Crystal; Space group; System; Method; Remark; Result
loss of CO from AlF3(CO) to give AlF3 in the gas phase; -; -; PBE0-D3(BJ)//ωB97X-D3(BJ); not checked against measurements; bond dissociation energy at 0 K 0.64 eV
Ru(0001) clean surface; -; reaction RuCp2 → Ru(C5H5)* + C5H5* (dissociative adsorption), slab model with a 1.01 nm² lateral cell; r2SCAN+rVV10; -; ZPE contribution to the overall reaction energy, from the separated reactants to the product -0.08 eV
amorphous InGaZnO4; -; "In atom (neighbours O at 2.05, 2.08, 2.09, 2.11 and 2.30 Å; nearest metal Zn at 3.06 Å; 4.64 Å from the defect) at an O vacancy (charge +1; the missing O was bonded to 2 In, 1 Ga and 1 Zn; nearest metals In at 1.8 Å, In at 2.1 Å, Ga at 2.1 Å, Zn at 2.7 Å and In at 3.1 Å)"; HSE06 on r2SCAN geometries; "not checked against measurements; a learned potential made the glass; this method's Ga and In couplings were 30 to 70% too small in two measured radicals; the isotropic part lacks core polarization"; "isotropic ¹¹⁵In HFCC 151 MHz; principal ¹¹⁵In hyperfine coupling constant of least magnitude 143 MHz; ¹¹⁵In A-tensor principal value (middle by absolute value) 144 MHz; largest-magnitude principal value of the ¹¹⁵In hyperfine tensor 165 MHz"
A-type lanthana; -; nickel interstitial defect (Ni_{i}); r2SCAN meta-GGA; a lower state may be missing; "Ni local moment for q = +3 (PAW sphere) 0.65 Bohr magnetons; Ni local moment for q = +2 (PAW sphere) 1.51 Bohr magnetons; Ni local moment for q = +1 (PAW sphere) 0.83 Bohr magnetons"
*CHCHCHCHCHCH → *CHCHCHCHCHC + *H over Ni(111); -; -; harmonic transition-state theory on r2SCAN+rVV10//rev-vdW-DF2; the same calculation in rev-vdW-DF2 missed its lab check on barriers; "log10 of the forward rate constant in s⁻¹ at 200 °C 7.7; log10 of the forward rate constant in s⁻¹ at 300 °C 8.7; log10 of the forward rate constant in s⁻¹ at 400 °C 9.4; lg(k_rev/s⁻¹) at 300 °C, site-normalised, unit coverages 8.3"
gaseous BiH; -; name: bismuth monohydride; CCSD(T)//ωB97X-D3(BJ); not checked against measurements; "IP_vert 8.04 eV; VEA 1.18 eV; electron affinity E(optimized neutral) − E(optimized anion) 1.21 eV; anion vertical detachment energy 1.19 eV"
gaseous WO(NH2)2; -; name: diamidooxotungsten; B2GP-PLYP-D3(BJ)//ωB97X-D3(BJ); not checked against measurements; "IP_vert 7.05 eV; IP_ad 7.04 eV; electron affinity E(optimized neutral) − E(optimized anion) 0.50 eV; anion vertical detachment energy 1.24 eV"
freestanding (111)-oriented HfO2 thin film 5 cation layers thick, cut from the ferroelectric orthorhombic Pca2_1 phase; -; polar along c, added F⁻/H⁺ ion pairs at 1 per 45 Å² cell, anion on the positive face and cation on the negative; r2SCAN+rVV10; not checked against measurements; "fraction of the bulk polar displacement present at the slab centre, along the bulk polar direction 102 %; size of the in-plane polar shift between the cation and anion sublattices in the middle of the film 0.233 Å; polar displacement of cations relative to anions at the film center, toward the positive surface 0.180 Å"
clean Mo(110) surface; -; "C atom (in C6H6N; bonded to H and 2 C, and to 2 Mo of the surface; one of 2 alike) of the adsorbed product of the step aniline → NHPh* + H* (aniline dissociates at a bond to H), surface concentration Γ = 0.89 nm⁻²"; PBEsol ΔSCF on r2SCAN+rVV10 geometries; "not checked against measurements; the product may have lower forms"; work-function-corrected C 1s binding-energy shift (φ of the adsorbate-free surface added) relative to C bonded to H and 2 C in the free aniline molecule, with bonds of 1.39 and 1.40 Å to heavy atoms -0.53 eV
surface step SiH3OC(CH3)(CHC(CH3)(O))* → SiH2OC(CH3)(CHC(CH3)(O))* + H* on the Rh(111) surface; -; -; rev-vdW-DF2; "this method missed its lab check; a lower, chelated state may have been missed; the path may rise further; the barrier may be far too high, as the path may not begin at the reactant's lowest pose; it probably has a faster way to split; only an estimate, as no saddle converged; a reactant or product has no intact minimum; further bonds break past the saddle"; energy barrier for the surface reaction from the adsorbed initial state 1.03 eV
niobium-doped 2H-WSe2 (P63/mmc) at a doping level of 5.0×10²⁰ atoms/cm³ (3.12% W-site substitution); -; bulk layered compound, periodic impurities in the neutral charge state, lattice vectors from r2SCAN+rVV10 before doping, SOC off; TASK on r2SCAN+rVV10 geometries; the same calculation in HSE06 missed its lab check; theoretical band-gap change ΔEg for jellium hole doping of the pure host to the same carrier concentration 0.003 eV
aqueous Si–Cl bond cleavage in SiH3-Cl by H2O with the assistance of HF; -; extra explicit waters: 3, etchant: 1 M, mechanism: associative; ωB97M-V/C-PCM//B3LYP-D4; "this method missed its lab check; the change with temperature is unreliable"; log10 of the pseudo-first-order Eyring rate constant per bond in s⁻¹ at 80 °C and 1 mol/L etchant 6.1
a-Al2O3 with an OH site density of 7.2 sites/nm²; -; "reaction W(CO)6 → W(CO)5* + CO at a full inhibitor layer of (dimethylamino)trimethylsilane (bound by SiMe3(NMe2) + H* → SiC3H9* + C2H7N; 2.7 per nm²), 1.11 nm² periodic slab, gas held at 10 Pa"; transition-state theory on HSE06-D3(BJ)//r2SCAN+rVV10; "not checked against measurements; one patch of a glass that a learned potential made; the slab has a lower form; with estimated vibrations"; "log10 of the site-normalized net reaction rate in s⁻¹ at 150 °C, with competing channels neglected -30.2; log10 of the site-normalized net reaction rate in s⁻¹ at 250 °C, with competing channels neglected -24.6; log10 of the site-normalized net reaction rate in s⁻¹ at 350 °C, with competing channels neglected -20.7"
a-SiO2 with an OH site density of 4.1 sites/nm²; -; "tetrakis(ethylmethylamido)hafnium adsorbed on a full inhibitor layer of (dimethylamino)trimethylsilane (bound by SiMe3(NMe2) + H* → SiC3H9* + C2H7N; 2.8 per nm²), less one molecule per cell,, 1.45 nm² of surface per supercell"; rev-vdW-DF2//r2SCAN+rVV10; "not checked against measurements; one patch of a glass that a learned potential made; the slab has a lower form"; molecular E_ads, negative for exothermic adsorption -0.75 eV
metal-insulator-metal structure with Mo(110) electrodes and an amorphous Al2O3 dielectric; -; "O atom (bonded to 1 Al at 1.81 Å and 3 Mo at 2.09 to 2.15 Å; 1.3 Å outside the electrode's outer plane) in a stack"; LAK ΔSCF on r2SCAN geometries; "atoms' shifts narrowly missed their lab check; one small model of the interface; the stack has a lower, rebuilt form; the oxide's binding energies are probably too high"; O 1s binding energy relative to the Fermi level, calibrated to one measured line 530.96 eV
silicon (001) (clean, 2x1 reconstruction); -; "band of the wag of SiH2 bonded to Ge and Si (mixed with the twist of SiH2 bonded to Ge and Si; one mode per cell) at the reacting site after the step Si2H6(g) → Si2H5* + H* (at the two atoms of one dimer (bare Si and bare Ge)), computational cell 2.4 nm² in area"; r2SCAN+rVV10; "not checked against measurements; this method's intensities are noisy on Si and Ge, and weak ones by twofold or more; the product may have lower forms"; infrared band strength per cell for out-of-plane polarisation 3.0 km/mol
tantalum-doped 2H-MoSe2 (P63/mmc) at a doping level of 6.7×10²⁰ atoms/cm³ (4.17% Mo-site substitution); -; bulk layered compound, periodic impurities in the neutral charge state, lattice vectors from r2SCAN+rVV10 before doping, SOC off; r2SCAN on r2SCAN+rVV10 geometries; "not checked against measurements; the sampled k-points may miss some valleys"; valence band maximum relative to the Fermi level in the undoped crystal with the same hole density and a uniform neutralising background 0.285 eV
Cu(100) clean surface; -; reaction SiMe3(NMe2) → SiMe3* + NMe2* (dissociative adsorption), slab model with a 1.01 nm² lateral cell; r2SCAN+rVV10; -; "zero-point vibrational energy (ZPVE) correction to the barrier height, measured from the adsorbed state -0.05 eV; difference in zero-point energy between the transition state and the separated reactants -0.07 eV; change in the pre-reaction adsorption energy on including ZPE -0.02 eV; ZPE contribution to the overall reaction energy, from the separated reactants to the product -0.05 eV"
precursor complex for gas-phase conversion of MoOF4 and Si(NH2)(OSiH3)3 into MoO(NH2)F3 and SiF(OSiH3)3; -; "singlet; second reactant: a molecular model of an amino group on oxide; surface modeled: silicon oxynitride"; ωB97X-D3(BJ); -; "Mo–F distance (bond broken in the reaction) 1.87 Å; Mo–F Mayer BO (bond cleaved in the reaction) 0.81; Si–N distance (bond broken in the reaction) 1.76 Å; Si–N Mayer BO (bond cleaved in the reaction) 1.04; distance between the Mo and N atoms that become bonded in the reaction 2.41 Å; bond order (Mayer) of the Mo–N bond formed on going from reactants to products 0.40"
gaseous BH(NH2); -; name: amidohydridoboron; ωB97M-V//ωB97X-D3(BJ); -; "B 2p character of the orbital vacated on vertical ionization 61 %; B 2s character of the orbital vacated on vertical ionization 19 %; H 1s character of the orbital vacated on vertical ionization 11 %; portion of the vertically ionised orbital falling outside the shells occupied in the free atoms 8 %; rms radius of the orbital vacated by ionization without geometry relaxation 1.4 Å"
added fluorine atom in amorphous Ti37Al27C36; -; mean across supercells, quantum tunneling not included; PBEsol + harmonic transition-state theory on rescaled r2SCAN geometries and vibrations; "not checked against measurements; a cell of the glass isn't fully settled; the glass itself settled at a site, which makes this unsure; a site's energy may be too low, if the glass itself settled; a most stable site has a host atom moved to another place, and a lower one may have been missed; for H in metallic glasses such barriers are mostly above the measured ones; a learned potential made the glass; may be off by several orders of magnitude"; "common logarithm of the diffusion coefficient D (m² s⁻¹) at 25 °C -31.5; common logarithm of the diffusion coefficient D (m² s⁻¹) at 100 °C -26.5; common logarithm of the diffusion coefficient D (m² s⁻¹) at 400 °C -17.6"
S on the W site at the (103)[010] symmetric tilt grain boundary in C11b WSi2; -; one solute per 1.00 nm² of boundary area; DFT (PBEsol); not checked against measurements; Rice-Wang change in work of separation per solute atom, solute at its most stable site on either fracture surface (negative if embrittling) -4.93 eV
wurtzite GaN; P63mc; interstitial Ir, charge +1, atom: Ga with 3 N at 1.88 to 2.12 Å and 1 Ir at 2.29 Å, 2.3 Å from the defect; HSE06 ΔSCF on r2SCAN geometries; such values missed their lab check, which had only other elements; binding-energy shift of the Ga 2p photoemission peak from its position in the defect-free material 0.68 eV
amorphous oxide with a metal composition of In:Ga:Zn = 1:3:6; -; "Zn atom (neighbours O at 1.91, 1.94 and 1.95 Å; nearest metal Ga at 3.03 Å; 2.52 Å from the defect) at an O vacancy holding one H (charge 0; as H on metal; the missing O was bonded to 1 In and 2 Zn; nearest metals Zn at 1.8 Å, In at 2.2 Å, Zn at 2.5 Å, Zn at 2.8 Å and Zn at 3.0 Å)"; HSE06 on r2SCAN geometries; "not checked against measurements; a learned potential made the glass; it may ionize in a larger cell; the isotropic part lacks core polarization; this form is never the stable one in HSE06"; "isotropic value of the ⁶⁷Zn hyperfine A tensor 131 MHz; ⁶⁷Zn hyperfine coupling Axx (smallest-magnitude principal value) 124 MHz; principal ⁶⁷Zn hyperfine coupling constant of intermediate magnitude 126 MHz; largest-magnitude principal component of the zinc-67 hyperfine interaction 143 MHz"
the gas-phase dissociative ionization e⁻ + Mo(O)HCl → MoHCl + O⁺ + 2 e⁻; -; -; ωB97M-V//ωB97X-D3(BJ); not checked against measurements; thermochemical threshold at 0 K 20.31 eV
aluminum interstitial in amorphous HfO2; -; +1 charge state, Fermi level at the middle of the gap, averaged over supercells using the most stable site in each; HSE06 on r2SCAN geometries; "not checked against measurements; a learned potential made the glass; charge or spin leaves the guest in some cells; the glass settled further in some cells"; dissolution energy with respect to a free Al atom -4.45 eV
alpha-Si3N4; P31c; interstitial As; HSE06 hybrid DFT; -; nearest-neighbour As–Si distance, charge state -3 2.28 Å
a free-standing (010) film of 2 cation layers cut from antipolar orthorhombic (Pbca) ZrO2; -; indexed on a 10.1 × 5.3 × 5.1 Å cell, bare; PBEsol on r2SCAN+rVV10 geometries; not checked against measurements; energy of the parent bulk crystal relative to the bulk monoclinic (P21/c) phase 41.0 meV per cation
Ge-doped 4H-SiC (P6₃mc, 1.0×10²¹ cm⁻³, 2.08% of C sites substituted); -; dopants: neutral and periodic, site: quasi-cubic, neighbors: 4 Si, lattice: undoped r2SCAN, site symmetry: 3m, SOC: off; LAK on r2SCAN geometries; "not checked against measurements; another form is close in energy, and other methods may prefer it"; "doping-induced shift of the lowest VBM-derived level -0.294 eV; spectral weight in the lowest-energy level arising from valence band edge splitting 44 %; ΔE on doping of the 2nd-lowest split VBM level 0.361 eV; share of the valence-band-edge spectral weight in the second-lowest split level 51 %"
reaction [Ta(O2)2(OH)2(H2O)]⁻(aq) ⇌ [Ta(O2)2(OH)3]²⁻(aq) + H⁺(aq); -; ligand, in any protonation state: peroxide; r2SCAN-D4/SMD//B3LYP-D4 with 12 explicit outer waters; "the same calculation in ωB97M-V/SMD missed its lab check; the method's mean absolute error on like measurements is 2.6 log units"; acid ionization constant (pK_a) at 25 °C 7.0
the gas-phase dissociative electron attachment e⁻ + Si(NMe2)3(OH) → Si(NMe2)3⁻ + OH; -; -; r2SCAN-D4//ωB97X-D3(BJ); not checked against measurements; thermochemical threshold at 0 K 4.57 eV
gas-phase electron-impact dissociative ionization e + ScH2(OH) → ScH(OH)⁺ + H + 2e; -; -; ωB97M-V//ωB97X-D3(BJ); not checked against measurements; thermochemical threshold at 0 K 9.36 eV